Calculated properties

crystal  case  functional  remark  net Ir deposition per ALD cycle at 300 °C [atoms/nm²]
ABC-type thermal ALD of Ir on Ir(111) (A = Ir(CH$_2$CHCH$_2$)(CO)$_3$, B = CH$_3$CH$_2$I, C = H$_2$)  doses: 10 Pa for 2 s then 100 Pa for 10 s then 100 Pa for 10 s, with 5 s purges  a mean-field microkinetic model on r2SCAN+rVV10//rev-vdW-DF2 (worse than guessing on published processes)  this model missed its lab check; the model has no sink for the precursor's carbon, so any that stays limits growth; self-limited growth; growth that counts as self-limited may still rise with the dose  9.0